r2SCAN+rVV10 run on C [Fd-3m] finished: highest Γ-point phonon frequency without LO–TO splitting = 1326 cm^-1, frequency of the most intense Raman mode in the 700–1400 cm⁻¹ range = 1326 cm^-1, differential Raman cross-section per unit volume of the most intense peak between 700 and 1400 cm⁻¹ = 902.1 10⁻⁹ per cm and steradian, area of the most intense Raman band in the 700–1400 cm⁻¹ range as a percentage of the full-spectrum area = 100 %, total Raman scattering efficiency in the 700–1400 cm⁻¹ range (excluding LO modes) = 902.1 10⁻⁹ per cm and steradian [lab value: highest zone-centre phonon = 1332 cm⁻¹ (diamond, single crystal, Raman)]
r2SCAN run on TiGeO4 [Cmmm] finished: highest Γ-point phonon frequency without LO–TO splitting = 826 cm^-1, frequency of the most intense Raman mode in the 120–400 cm⁻¹ range = 155 cm^-1, differential Raman cross-section per unit volume of the most intense peak between 120 and 400 cm⁻¹ = 17.6 10⁻⁹ per cm and steradian, area of the most intense Raman band in the 120–400 cm⁻¹ range as a percentage of the full-spectrum area = 2 %, total Raman scattering efficiency in the 120–400 cm⁻¹ range (excluding LO modes) = 17.6 10⁻⁹ per cm and steradian
r2SCAN run on ScZrRu2 [Fm-3m] finished: highest Γ-point phonon frequency without LO–TO splitting = 260 cm^-1, minimum optical vibrational frequency = 180 cm^-1, root mean square phonon frequency ω_rms = 184 cm^-1
r2SCAN run on Pd4Cu3Al2 [P-3m1] finished: highest Γ-point phonon frequency without LO–TO splitting = 288 cm^-1, minimum optical vibrational frequency = 87 cm^-1, root mean square phonon frequency ω_rms = 187.8 cm^-1
r2SCAN run on CaPtSb [Pnma] finished: highest Γ-point phonon frequency without LO–TO splitting = 213 cm^-1, minimum optical vibrational frequency = 59 cm^-1, frequency ω for in-phase motion of calcium and its periodic copies = 174.5 cm^-1
optB86b-vdW run on RbLiO [Pnma] finished: highest Γ-point phonon frequency without LO–TO splitting = 677 cm^-1
r2SCAN+rVV10 run on o'-P2O5 [Pnma] finished: highest Γ-point phonon frequency without LO–TO splitting = 1403 cm^-1, differential Raman cross-section per unit volume of the most intense peak between 120 and 400 cm⁻¹ = 16.6 10⁻⁹ per cm and steradian, area of the most intense Raman band in the 120–400 cm⁻¹ range as a percentage of the full-spectrum area = 8 %, total Raman scattering efficiency in the 120–400 cm⁻¹ range (excluding LO modes) = 62.5 10⁻⁹ per cm and steradian
r2SCAN run on Y2Rh3Ga9 [Cmcm] finished: highest Γ-point phonon frequency without LO–TO splitting = 244 cm^-1, minimum optical vibrational frequency = 81 cm^-1, frequency ω for in-phase motion of yttrium and its periodic copies = 153.4 cm^-1
r2SCAN+U run on CuMg14CdO16 [Pmmm] finished: highest Γ-point phonon frequency without LO–TO splitting = 649 cm^-1, strength of the most intense infrared absorption line normalised to the summed strength of all lines = 28 %, integrated intensity of the strongest infrared band = 5413 km/mol per formula unit, volume-normalised total infrared band strength = 62.69 km/mol per Å³, position of the strongest IR band = 361 cm^-1
r2SCAN run on α-ZrSi finished: highest Γ-point phonon frequency without LO–TO splitting = 396 cm^-1
r2SCAN run on HfTi2C2 [R-3m] finished: highest Γ-point phonon frequency without LO–TO splitting = 604 cm^-1, minimum optical vibrational frequency = 160 cm^-1, root mean square phonon frequency ω_rms = 388 cm^-1
r2SCAN run on ScBe13 [Fm-3c] finished: highest Γ-point phonon frequency without LO–TO splitting = 741 cm^-1, minimum optical vibrational frequency = 204 cm^-1, root mean square phonon frequency ω_rms = 524 cm^-1
r2SCAN run on YGG (Y3Ga5O12) finished: highest Γ-point phonon frequency without LO–TO splitting = 750 cm^-1
r2SCAN run on Hf3BN2 [Immm] finished: highest Γ-point phonon frequency without LO–TO splitting = 676 cm^-1
r2SCAN run on Ti2Ni3P3 [Pnma] finished: highest Γ-point phonon frequency without LO–TO splitting = 471 cm^-1, minimum optical vibrational frequency = 91 cm^-1, root mean square phonon frequency ω_rms = 274.2 cm^-1
r2SCAN run on BaAu2 [P6/mmm] finished: highest Γ-point phonon frequency without LO–TO splitting = 104 cm^-1, minimum optical vibrational frequency = 42 cm^-1, frequency ω for in-phase motion of barium and its periodic copies = 70.1 cm^-1